DFT-HSE06 predicts that Ca2Ag (Pnma) has a density of states within about 0.4 eV of the Fermi energy of 0.631 states/eV per atom.